First-principles data

monoclinic IrO₅P₂ (C2/c) was studied in r²SCAN+rVV10 (remark: the magnetic order is undecided), where its magnetization M equals 0.0 μB per atom. Within DFT-r2SCAN, tetragonal CsClO₄ (cesium perchlorate) (I4̄) is found to have a magnetization M of 0.0 μB per atom. tetragonal Mo₇ReSi₁₆ (P4/mmm) was studied in DFT-PBEsol, where its magnetization M equals 0.0 μB per atom. TiV2O4 (Fmm2) was studied in r²SCAN+U, where its magnetization M equals 0.0 μB per atom. Within DFT-r2SCAN, monoclinic Al₂Ba₂N₄Sr (P2/c) is found to have a magnetization M of 0.0 μB per atom. Within DFT-r2SCAN, orthorhombic C₃FeTh₄ (Amm2) is found to have a magnetization M of 0.0 μB per atom. Within DFT-PBEsol, NbCo3P2 (Pmmn) (remark: the magnetic order is undecided) is found to have a magnetization M of 0.2 μB per atom. Ti2Co3CuGa2 (P42/mcm) was studied in DFT-PBEsol, where its magnetization M equals 0.2 μB per atom. Within DFT-r2SCAN, orthorhombic Ba₂FeN₂Ni₂ (Cmce) is found to have a magnetization M of 0.0 μB per atom. monoclinic CCu₃LaO₅ (C2/m) was studied in r²SCAN+rVV10, where its magnetization M equals 0.0 μB per atom. Within r²SCAN+U, orthorhombic Mg₄Ni₂O₈Ru (Pmmn) (remark: the magnetic order is undecided) is found to have a magnetization M of 0.1 μB per atom. TaCrC (P4/mmm) was studied in DFT-r2SCAN, where its magnetization M equals 0.0 μB per atom.